DFT results

PET-OMat-S (machine-learned potential) predicts that rhombohedral C2InV (R3m) has a Hill shear modulus of 40.89 GPa, a Young's modulus (Voigt–Reuss–Hill average) of 111.3 GPa, an elastic modulus C11 of 213.0 GPa, an elastic modulus C12 of 118.8 GPa, an elastic modulus C13 of 82.85 GPa and an elastic modulus C33 of 205.6 GPa.
PET-OMat-S (machine-learned potential) predicts that tetragonal Co5N2Pd3 (I4/mmm) has a Hill shear modulus of 73.73 GPa, a Young's modulus (Voigt–Reuss–Hill average) of 195.5 GPa and a frequency of the highest optical mode at Γ in the computed cell of 543.0 cm⁻¹.
PET-MAD-S 1.6 (machine-learned potential) gives cubic CGe3Si4 (P-43m) a Hill shear modulus of 65.73 GPa, a Young's modulus (Voigt–Reuss–Hill average) of 162.3 GPa, a ΔH_mix relative to SiGe (F-43m) and SiC (F-43m) of 264.3 meV per atom, a Poisson's ratio (Voigt–Reuss–Hill average) of 0.234, an empirical Vickers hardness estimate of 9.926 GPa and a longitudinal sound speed in the polycrystalline material of 6.924 km/s.
GGA-PBE predicts that CaZrS3 (R32) has a Hill shear modulus of 24.93 GPa, a Young's modulus (Voigt–Reuss–Hill average) of 66.46 GPa, an elastic modulus C11 of 96.06 GPa, an elastic modulus C12 of 55.01 GPa, an elastic modulus C13 of 48.69 GPa and an elastic modulus C33 of 99.57 GPa.
GFN1-xTB (tight binding) gives monoclinic Al3As3Ga3P2Sb (Cm) a Hill shear modulus of 28.77 GPa, a Young's modulus (Voigt–Reuss–Hill average) of 75.06 GPa, a frequency of the highest optical mode at Γ in the computed cell of 368.5 cm⁻¹, a ΔH_mix relative to Ga6P2As3Sb (Cm) and Al6P2As3Sb (Cm) of -32.99 meV per atom, a Poisson's ratio (Voigt–Reuss–Hill average) of 0.305 and an empirical Vickers hardness estimate of 4.344 GPa.
GGA-PBEsol gives orthorhombic ordered Hg0.25Zn0.75S0.5Se0.5 (Amm2) a Hill shear modulus of 24.90 GPa and a Young's modulus (Voigt–Reuss–Hill average) of 66.42 GPa.
MACE-MPA-0 (machine-learned potential) gives orthorhombic AgCu3O2 (Cmce) a Hill shear modulus of 6.33 GPa, a Young's modulus (Voigt–Reuss–Hill average) of 18.47 GPa, a Poisson's ratio (Voigt–Reuss–Hill average) of 0.458, a longitudinal sound speed in the polycrystalline material of 3.625 km/s, an aggregate shear-wave velocity VS of 1.004 km/s and a θD from elastic constants of 139.7 K.
GGA-PBE gives CdZnO2 (Pmc21) a Hill shear modulus of 27.23 GPa and a Young's modulus (Voigt–Reuss–Hill average) of 75.36 GPa.
SevenNet-l3i5 (machine-learned potential) gives monoclinic ordered Hf0.5Zr0.5Sn0.5Ge0.5O4 (Pm) a Hill shear modulus of 91.57 GPa, a Young's modulus (Voigt–Reuss–Hill average) of 237.7 GPa, a frequency of the highest optical mode at Γ in the computed cell of 748.2 cm⁻¹, a ΔH_mix relative to HfSn2GeO8 (P2/m) and HfZr2GeO8 (P2/m) of -2.417 meV per atom, a Poisson's ratio (Voigt–Reuss–Hill average) of 0.298 and a longitudinal sound speed in the polycrystalline material of 6.874 km/s.
GFN1-xTB (tight binding) predicts that cubic ordered GaAs0.75P0.25 (P-43m) has a Hill shear modulus of 30.82 GPa, a Young's modulus (Voigt–Reuss–Hill average) of 79.07 GPa, a ΔH_mix relative to GaP (F-43m) and GaAs (F-43m) of -14.63 meV per atom, a Poisson's ratio (Voigt–Reuss–Hill average) of 0.283, an empirical Vickers hardness estimate of 4.654 GPa and a longitudinal sound speed in the polycrystalline material of 4.652 km/s.
MACE-MPA-0 (machine-learned potential) predicts that tetragonal GeSi3Sn2 (I-4m2) has a Hill shear modulus of 27.96 GPa, a Young's modulus (Voigt–Reuss–Hill average) of 73.79 GPa, an elastic modulus C11 of 107.1 GPa, an elastic modulus C12 of 39.58 GPa, an elastic modulus C13 of 55.48 GPa and an elastic modulus C33 of 98.53 GPa.
PET-OMAD-S (machine-learned potential) gives monoclinic ordered NbAs1.5P0.5 (Cm) a Hill shear modulus of 72.80 GPa, a Young's modulus (Voigt–Reuss–Hill average) of 183.8 GPa, a Poisson's ratio (Voigt–Reuss–Hill average) of 0.262, a longitudinal sound speed in the polycrystalline material of 5.652 km/s, an aggregate shear-wave velocity VS of 3.209 km/s and a θD from elastic constants of 410.8 K.
GFN1-xTB (tight binding) gives trigonal AlGa2In9N12 (P31m) a Hill shear modulus of 31.49 GPa, a Young's modulus (Voigt–Reuss–Hill average) of 83.65 GPa, a frequency of the highest optical mode at Γ in the computed cell of 488.6 cm⁻¹ and a ΔH_mix relative to In3AlN4 (P3m1) and In3GaN4 (P3m1) of -7.592 meV per atom.
PBE+D3(BJ) gives orthorhombic O6Sn5Zn (Pmm2) a Hill shear modulus of 20.79 GPa and a Young's modulus (Voigt–Reuss–Hill average) of 52.48 GPa.
GGA-PBE predicts that monoclinic zinc tin trioxide (C2/m) has a Hill shear modulus of 33.20 GPa, a Young's modulus (Voigt–Reuss–Hill average) of 86.51 GPa, a Poisson's ratio (Voigt–Reuss–Hill average) of 0.303, a longitudinal sound speed in the polycrystalline material of 4.649 km/s and an aggregate shear-wave velocity VS of 2.473 km/s.
PET-OMat-S (machine-learned potential) gives InGaScAl3N6 (Cm) a Hill shear modulus of 81.40 GPa, a Young's modulus (Voigt–Reuss–Hill average) of 209.0 GPa, a frequency of the highest optical mode at Γ in the computed cell of 732.9 cm⁻¹, a Poisson's ratio (Voigt–Reuss–Hill average) of 0.284, a longitudinal sound speed in the polycrystalline material of 7.775 km/s and an aggregate shear-wave velocity VS of 4.272 km/s.